First-principles data

formula  space group  case  theory  remark  result
Mo0.75Mn0.25Te2  P63/mmc  random alloy  r²SCAN+rVV10  -  average sphere-integrated spin moment magnitude per Mn atom 3.16 Bohr magnetons; average sphere-integrated spin moment magnitude per Mo atom 0.34 Bohr magnetons
Ge3Sc2  Immm, no. 71  (101) surface, outermost layer Ge, subsurface Sc and, on the other side, outermost layer Sc, subsurface 2 Ge  DFT-r2SCAN  -  mean surface energy γ 1.05 J/m2; mean tensile surface stress τ (in-plane average) 1.2 N/m
BeSnAsP  Cc  -  DFT-r2SCAN  -  volume per atom 21.0 A^3/atom
orthorhombic perovskite scandium aluminate  -  chromium atom occupying a scandium lattice site  DFT-HSE06  -  (-1/-2) CTL above the VBM 6.35 eV; (-1/-2) CTL below the CBM 0.22 eV
baddeleyite (zirconia)  -  fluorine atom occupying an oxygen lattice site adjacent to a magnesium atom occupying a zirconium lattice site  DFT-r2SCAN  the host may rearrange around F_O–Mg_Zr(+1)  metastable (+1/0) CTL above the VBM 0.59 eV
HZO  Pc, no. 7  magnesium atom occupying a hafnium lattice site adjacent to hydrogen in an interstitial position, an ordered alloy  DFT-HSE06  shallow levels aren't counted  most negative stable charge state -3 e
B6Ba7O18Sn  R-3, no. 148  (11-20) surface, outermost layer a half layer of Ba2O2, subsurface Ba  DFT-r2SCAN  -  out-of-plane displacement of outer barium atoms (positive away from the slab centre) -0.21 Å; out-of-plane displacement of outer oxygen atoms (positive away from the slab centre) -0.17 Å
Ca2HfO4  Pbam  Ca vacancy, in the growth that favours it most  r²SCAN with HSE06 band edges  -  defect formation energy of the +2 charge state for EF at the valence band edge 3.10 eV; defect formation energy of the +1 charge state for EF at the valence band edge 3.67 eV; defect formation energy of the -1 charge state for EF at the valence band edge 4.85 eV; defect formation energy of the -2 charge state for EF at the valence band edge 6.10 eV
Bi6O16S2Zn  C2, no. 5  (100) surface, outermost layer O, subsurface O  DFT-r2SCAN  -  out-of-plane displacement of outer oxygen atoms (positive away from the slab centre) -0.10 Å
quadruple perovskite CaCu3Mn4O12  -  (310) surface, outermost layer O, subsurface 2 Mn (out of Cu2Mn2) and O, from the bulk band edges  DFT-HSE06  -  IP 6.64 eV
krauskopfite (BaSi2O4(OH)2·2H2O)  -  (100) surface, outermost layer H (out of OH), subsurface a half layer of O2H2, H, O (out of OH) and O, from the bulk band edges  DFT-r2SCAN  -  IP 6.39 eV
Ba2Bi2O5  P21/c, no. 14  potassium atom occupying a barium lattice site, in the growth that favours it most  r²SCAN with HSE06 band edges  -  defect formation energy of the -1 charge state for EF at the valence band edge 1.46 eV